Simulation summary

Task: estimate the WC result for a 2D sheet of Ge2SSe (biaxial in-plane strain ε = +1%).
Answer: energy relative to the unstrained cell 1.727 meV/atom and mean in-plane stress, positive in tension 0.669 N/m